Calculated properties

With SevenNet-0 (machine-learned potential), we obtain for the Hf<sub>2</sub>Ge(101) surface [I4/mcm] (4.1 Å film) a surface energy σ of 1.8 J/m².
Calculations on the AgCu<sub>4</sub>Al<sub>3</sub>(11-20) surface [P3m1] (5.5 Å film) with EAM (force field) yield a surface energy σ of 1.3 J/m².
Calculations on the Pt<sub>2</sub>Zn<sub>4</sub>AlSi(11-20) surface [P-6m2] (4.2 Å film) with BLYP (remark: doubtful: it includes the strain energy of another functional's geometry) yield a surface energy σ of 0.8 J/m².
With SCAN, we obtain for the NaBeP(11-20) surface [P-6m2] (9.1 Å film) (remark: doubtful: it includes the strain energy of another functional's geometry) a surface energy σ of 1.0 J/m².
With DFT (PBEsol), we obtain for the rhombohedral BaBiO<sub>3</sub>(11-20) surface [R-3] (9.3 Å film) a surface energy σ of 0.6 J/m².
Calculations on the Sr<sub>5</sub>Ga<sub>2</sub>(001) surface [C2/c] (12.1 Å film) with HSE06 hybrid DFT (remark: doubtful: it includes the strain energy of another functional's geometry) yield a surface energy σ of 0.6 J/m².
With MACE-MPA-0 (machine-learned potential), we obtain for the USbTe(100) surface [P4/nmm] (10.6 Å film) a surface energy σ of 0.8 J/m².
Calculations on the Ca<sub>3</sub>FeN<sub>3</sub>(001) surface [Cmcm] (12.4 Å film) with vdW-DF-cx (remark: doubtful: it includes the strain energy of another functional's geometry) yield a surface energy σ of 1.0 J/m².
Calculations on the (010) surface of Ta2W2C3Si [C2/m] (7.7 Å film) with DFT (PBEsol) yield a surface energy σ of 2.7 J/m².
With r2SCAN meta-GGA, we obtain for the La<sub>5</sub>Ag<sub>3</sub>(110) surface [P4/mmm] (8.0 Å film) a surface energy σ of 0.8 J/m².
Calculations on the KIrS<sub>2</sub>(11-20) surface [P-3m1] (11.0 Å film) with PET-MAD-S 1.6 (machine-learned potential) yield a surface energy σ of 0.9 J/m².
Calculations on the HfRuPdGa(100) surface [I-4m2] (6.3 Å film) with HSE06 hybrid DFT (remark: doubtful: it includes the strain energy of another functional's geometry) yield a surface energy σ of 2.1 J/m².
With HISS, we obtain for the ScFe<sub>4</sub>Si<sub>2</sub>(001) surface [P4<sub>2</sub>/mnm] (3.7 Å film) (remark: doubtful: it includes the strain energy of another functional's geometry) a surface energy σ of 1.4 J/m².
With DFT (PBEsol), we obtain for the (101) surface of NaTlO2 [I41/amd] (8.5 Å film) a surface energy σ of 0.5 J/m².
Calculations on the TaIr<sub>2</sub>(001) surface [I4<sub>1</sub>/amd] (12.0 Å film) with DFT (PBEsol) yield a surface energy σ of 3.4 J/m².
Calculations on the Cd<sub>3</sub>O<sub>2</sub>S(010) surface [Cc] (17.0 Å film) with MACE-MPA-0+D3(BJ) (machine-learned potential) yield a surface energy σ of 0.7 J/m².
Calculations on the (10-10) surface of MgZrSb2 [P-3m1] (3.5 Å film) with DFT-LDA (remark: doubtful: it includes the strain energy of another functional's geometry) yield a surface energy σ of 1.1 J/m².
Calculations on the La<sub>6</sub>Co<sub>2</sub>N(010) surface [C2/m] (7.7 Å film) with DFT (PBEsol) yield a surface energy σ of 0.7 J/m².
Calculations on the Pt<sub>2</sub>Cu(001) surface [I4/mmm] (16.7 Å film) with HSE12 (remark: doubtful: it includes the strain energy of another functional's geometry) yield a surface energy σ of 2.0 J/m².
With HSEsol+SOC, we obtain for the InAlPSb(11-20) surface [R3m] (4.2 Å film) (remark: doubtful: it includes the strain energy of another functional's geometry) a surface energy σ of 0.4 J/m².
Calculations on the Cu<sub>2</sub>GeO<sub>3</sub>(010) surface [Cc] (15.9 Å film) with MACE-MPA-0 (machine-learned potential) yield a surface energy σ of 0.6 J/m².
Calculations on the SrMg<sub>2</sub>Y(110) surface [P4/mmm] (5.6 Å film) with HSE06 hybrid DFT (remark: doubtful: it includes the strain energy of another functional's geometry) yield a surface energy σ of 0.7 J/m².
Calculations on the Ti<sub>2</sub>Pt<sub>3</sub>Zn(100) surface [C2/m] (4.1 Å film) with r²SCAN+rVV10 (remark: doubtful: it includes the strain energy of another functional's geometry) yield a surface energy σ of 2.2 J/m².
Calculations on the HfSeTe(001) surface [F-43m] (10.9 Å film) with HSE06 hybrid DFT (remark: doubtful: it includes the strain energy of another functional's geometry) yield a surface energy σ of 0.4 J/m².